| compound | case | functional | Néel temperature from linear-response theory [K] | measured |
|---|---|---|---|---|
| rock-salt manganese selenide | transition: Néel | r2SCAN linear response, Monte Carlo | 137 | Néel temperature = 150 K (NaCl type, electrical measurements) |